Simulation summary

Crystal & Space group & System & observed & Theory & E$_{vac}$ − E$_{F}$ [eV] \\
\hline
TiV$_{2}$C$_{2}$ & R-3m & (01-15) surface plane & - & r²SCAN & 4.43 \\
Ta$_{7}$PdTe & P4/nmm & (001) surface plane & - & rev-vdW-DF2 & 4.34 \\
Ni4N & Pm-3m & (111) surface & - & RPBE & 5.26 \\
LiScNiGe & F-43m & (210) surface plane, NSP calculation & - & r2SCAN+rVV10 & 3.32 \\
Ni2TaSi & P63/mmc & (10-16) surface, no spin & - & GGA-PBEsol & 4.40 \\
W$_{2}$MoGa & P4/nmm & (001) surface plane & - & r²SCAN & 3.79 \\
ZnTa$_{3}$S$_{6}$ & P6$_{3}$/mcm & (0001) surface plane & - & GGA-PBEsol & 4.57 \\
CoRuGa$_{2}$ & Fm-3m & (331) surface plane & - & r²SCAN & 4.64 \\
Ta$_{2}$ReZn & Fm-3m & (111) surface plane & - & GGA-PBEsol & 4.34 \\
ScAg3Hg2 & P-62m & (10-10) surface & - & r²SCAN & 4.28 \\
In$_{2}$Mo$_{2}$N$_{3}$ & P-6m2 & (0001) surface plane & - & r2SCAN+rVV10 & 3.41 \\
hcp Re & P63/mmc & (0001) surface & work function = 5.59 eV (single crystal, (0001) face) & r²SCAN & 4.97 \\
Sc$_{2}$RuAl & Fm-3m & (331) surface plane & - & r²SCAN & 3.40 \\
SrCu$_{2}$Al & R-3m & (10-17) surface plane & - & r²SCAN & 3.21 \\
W3Al & P4/nmm & (001) surface & - & r²SCAN & 3.34 \\
CsRu$_{3}$O$_{6}$ & P2$_{1}$/m & (001) surface plane & - & r²SCAN & 1.77 \\
HfZr$_{2}$Ge & P4$_{2}$/n & (211) surface plane & - & r²SCAN & 4.05 \\
Mn$_{2}$Fe$_{3}$Co$_{4}$Pd$_{9}$ & P4/mmm & (109) surface plane & - & r²SCAN & 4.86 \\
Sr2Pt & Fm-3m & (331) surface & - & r2SCAN+rVV10 & 2.68 \\
Hf$_{5}$Si$_{3}$ & P6$_{3}$/mcm & (0001) surface plane & - & r²SCAN & 3.41 \\
Lu$_{2}$NiSn$_{6}$ & Cmmm & (151) surface plane, NSP calculation & - & r²SCAN & 4.25 \\
RhCuZn$_{2}$Sb$_{2}$ & I-42d & (102) surface plane & - & r2SCAN+rVV10 & 4.75 \\
ScSn$_{2}$ & P6$_{2}$22 & (10-10) surface plane & - & r²SCAN & 3.71 \\
Ho$_{3}$Pt$_{2}$ & R-3 & (10-11) surface plane & - & r²SCAN & 3.18 \\
MgBeGa & Pnma & (100) surface plane & - & r²SCAN & 3.35 \\
Mg2Ta2C3 & R-3m & (0001) surface & - & DFT-LDA & 3.82 \\
Zr3Hg2N2 & R-3m & (0001) surface & - & r²SCAN & 4.40 \\
CaNiO$_{3}$ & Pnma & (100) surface plane, NSP calculation & - & r²SCAN & 6.41 \\
V$_{8}$GaC$_{4}$ & C2/m & (001) surface plane & - & r2SCAN+rVV10 & 4.20 \\
Fe$_{5}$Ni$_{3}$ & P4/mmm & (103) surface plane & - & r²SCAN & 4.52 \\
Mg3Ni2 & P42/mnm & (310) surface, no spin & - & r²SCAN & 3.83 \\
KPt$_{4}$Cu & P-6m2 & (11-20) surface plane & - & r²SCAN & 4.13 \\